DFT results

Task: estimate the r2SCAN result for GaInSc3N5 (space group R3m, rhombohedral).
Answer: lattice parameter a 3.175 Å and lattice parameter c 38.57 Å

Q: What does r2SCAN give for Cu_Cd (site 3 of 6) in ZnCd6STe6 (space group P1, triclinic) (on 1 of 12 sublattice sites)?
A: The lattice parameter a is 4.438 Å, the unit-cell edge length b is 7.766 Å, the lattice parameter c is 13.57 Å, the mean dopant-site bond length (CN = 4) is 2.584 Å and the ΔV_atom/V_atom is -2.458 %.

Q: What does r2SCAN give for Mn_Ir in Ni2IrLa (space group R3m, rhombohedral) (on 1 of 8 sublattice sites)?
A: The lattice parameter a is 4.224 Å, the lattice parameter c is 14.61 Å, the mean dopant-site bond length (CN = 7) is 2.521 Å and the ΔV_atom/V_atom is -0.214 %.

Task: estimate the r2SCAN result for Zn_Co in AuNi2CoN (space group P4/mmm, tetragonal) (on 1 of 6 sublattice sites).
Answer: lattice parameter a 3.832 Å, lattice parameter c 3.818 Å, mean dopant-site bond length (CN = 2) 2.061 Å and ΔV_atom/V_atom 0.664 %

Task: estimate the PBEsol result for Cd substituting for W in tetragonal WO3 (space group P4/ncc) (1 in 8).
Answer: lattice parameter a 5.434 Å, lattice parameter c 7.657 Å, mean dopant-site bond length (CN = 5) 2.133 Å and ΔV_atom/V_atom 4.280 %

Task: estimate the r2SCAN result for AgHfGe2 (space group P4/nmm, tetragonal).
Answer: lattice parameter a 3.842 Å, lattice parameter c 9.613 Å, crystal density 10.10 g/cm^3, ⟨dNN⟩ 2.748 Å and mean Hf–neighbor distance (12 nearest neighbors) 2.988 Å

Q: What does r2SCAN give for La2CoAl8 (space group P4/mmm)?
A: The lattice parameter a is 4.331 Å and the lattice parameter c is 11.54 Å.

Q: What does HSE06 give for a two-dimensional structure of ZrS2I2?
A: The lattice parameter a is 7.365 Å, the unit-cell edge length b is 12.42 Å and the separation of the outermost nuclei along the surface normal is 3.954 Å.